First-principles data

According to r²SCAN, Ca4TaNbN6 (space group No. 5) has an effective mass of electrons of 0.38 mₑ.

According to GAM, YCd2AsO6 (space group No. 146) has an effective mass of electrons of 0.30 mₑ.